DFT results

1. L12 La3In, NM calculation: DFT (r2SCAN) elastic shear modulus 17 GPa, elastic modulus 45 GPa
2. BaGeF6 in R-3m, no. 166: DFT (r2SCAN) net magnetization 0.0 μB per atom